Within HSE06, the (11-20) surface of Sr2IrZn (R3m) (10.8 Å film) is found to have a WF of 2.8 eV. Cd2Hg3SeTe4 (#5) was studied in Stillinger-Weber (force field), where its Voigt–Reuss–Hill shear modulus equals 17.61 GPa, its E_Hill equals 46.65 GPa, its highest zone-center phonon frequency of the computed cell equals 224.3 1/cm, its E_mix (ref. Cd5SeTe4 and Hg5SeTe4, both I-4) equals -3.287 meV per atom, its Poisson's ratio ν_H in the Hill approximation equals 0.324 and its longitudinal wave velocity of the polycrystalline aggregate equals 3.062 km/s. Within PBEsol, Lu3Te2SeH3 (#155) is found to have a V/N of 17 A^3/atom. Mg3Pb4Se7 (#12) was studied in r2SCAN+rVV10+SOC (remark: doubtful: it includes the strain energy of another functional's geometry), where its formation energy equals -0.9 eV atom⁻¹. Within HSE06, Ti4Au4Al3Tl (#215) is found to have a calculated bandgap energy of 0.9 eV. Within BEEF-vdW, the (0 0 1) facet of Fe3Co2 (#139) (7.0 Å film) (remark: doubtful: it includes the strain energy of another functional's geometry) is found to have a surface formation energy of 2.6 J m-2. CsCrTe2 (#160) was studied in HSEsol, where its calculated largest gap near E_F equals 0.783 eV, its calculated E_LUMO − E_HOMO equals 0.783 eV and its highest spin moment of any atom equals 3.432 μB. A neutral Bi vacancy (site 2 of 3) in LaBi3Fe4O12 (Pm) (40-atom cell) was studied in PBEsol+DMFT, where its largest local d moment surviving at long times in the paramagnet equals 4.426 μB and its maximum equal-time d-shell moment equals 4.492 μB. Within r2SCAN+SOC, the (0 0 1) facet of WIr8 (#139) (3.8 Å film) (remark: doubtful) is found to have an average DOS within approximately ±0.2 eV of the Fermi level of 1.517 states/eV per atom. The (11-20) facet of InAu2Sb (#166) (10.4 Å film) was studied in HSE06, where its WF equals 4.5 eV. Within r2SCAN+D3(BJ), a neutral Se vacancy (site 7 of 7) in Hf3Ta2S3Se7 (P3m1) (45-atom cell, from the pure elements) is found to have an energy of formation of 4.0 eV. A neutral Ga monovacancy (V_{Ga}) in YGa3 (#221) (32-atom cell) was studied in PBEsol (remark: doubtful), where its average DOS within approximately ±0.4 eV of the Fermi level equals 0.386 states/eV per atom.